DFT results

DFT-PBEsol predicts that adsorbed atomic Si on the (111) surface of Cu (Fm-3m) (unreconstructed, with the A step (close-packed, with a square microfacet), on the vicinal (557) surface with terraces 12.4 Å wide, one Si per 7.6 Å of step, with Si in the terrace's middle, bonded to 4 Cu of the terrace) (remark: not checked against measurements) has an energy relative to the most stable terrace site of 0.04 eV.